With rVV10, we obtain for a Sb-on-Te substitution (SbTe) (site 3 of 3) in monoclinic Mo4SSe4Te3 (Pm, no. 6) (1 out of 6) a unit-cell edge length a of 5.918 angstrom, a b of 3.390 angstrom, a cell length c of 13.67 angstrom, a doped-site bond distance d_avg, averaged over the 3 nearest neighbours of 2.826 angstrom and a change in average atomic volume of -0.609 %. With DFT-r2SCAN, we obtain for rhombohedral LuO3Y (R32, no. 155) a unit-cell edge length a of 5.719 angstrom, a cell length c of 14.97 angstrom, a crystallographic density D_x of 7.328 g/cm3, a mean nearest-neighbor separation of 2.212 angstrom and an average distance between O and its 4 nearest neighbours of 2.271 angstrom. With DFT-PBE, we obtain for trigonal AgNiSn2 (P-3m1, no. 164) a unit-cell edge length a of 4.149 angstrom, a cell length c of 5.486 angstrom, a crystallographic density D_x of 8.200 g/cm3, a mean nearest-neighbor separation of 2.666 angstrom and a shortest interatomic distance of 2.641 angstrom. Calculations on a Si-on-P substitution (SiP) (next to 4 Ga) in tetragonal AlGa3P4 (P-4m2, no. 115) (1 out of 16) with DFT-PBEsol yield a unit-cell edge length a of 3.842 angstrom, a cell length c of 11.00 angstrom, a doped-site bond distance d_avg, averaged over the 4 nearest neighbours of 2.388 angstrom and a change in average atomic volume of 0.511 %. Calculations on Sc2Ti2O7 (C2/m) with DFT-r2SCAN yield a unit-cell edge length a of 6.374 angstrom, a b of 8.923 angstrom, a cell length c of 5.182 angstrom and a ∠(a, c) of the conventional cell of 100.3 °. With DFT-PBEsol, we obtain for NiTeSe (P3m1) a unit-cell edge length a of 3.697 angstrom and a cell length c of 4.906 angstrom. Calculations on an atomically thin sheet of manganese phosphorus trisulfide (MnPS3) with DFT-PBEsol (remark: not the ground state; doubtful) yield a unit-cell edge length a of 5.967 angstrom. With DFT-PBE, we obtain for an In-on-Ga substitution (InGa) in trigonal AlGaN2 (P3m1, no. 156) (1 out of 9) a unit-cell edge length a of 3.191 angstrom, a cell length c of 5.181 angstrom, a doped-site bond distance d_avg, averaged over the 4 nearest neighbours of 2.117 angstrom and a change in average atomic volume of 1.869 %. Calculations on trigonal CMoTi (P3m1, no. 156) with DFT-PBEsol yield a unit-cell edge length a of 2.988 angstrom, a cell length c of 4.777 angstrom, a crystallographic density D_x of 7.008 g/cm3, a mean nearest-neighbor separation of 2.101 angstrom and a shortest interatomic distance of 2.097 angstrom. With DFT-PBEsol, we obtain for hexagonal C2GeSi (P63mc, no. 186) a unit-cell edge length a of 3.151 angstrom and a cell length c of 10.32 angstrom. Calculations on a Cd-on-Zn substitution (CdZn) in schafarzikite-type zinc antimonite (1 out of 4) with DFT-PBE yield a unit-cell edge length a of 8.809 angstrom, a cell length c of 6.144 angstrom, a doped-site bond distance d_avg, averaged over the 6 nearest neighbours of 2.298 angstrom and a change in average atomic volume of 3.807 %. With PBE+D3(BJ), we obtain for InGaSSe (P3m1) a unit-cell edge length a of 3.804 angstrom, a cell length c of 16.05 angstrom, a crystallographic density D_x of 4.880 g/cm3, a mean nearest-neighbor separation of 2.512 angstrom and an average interlayer distance d of 8.025 angstrom.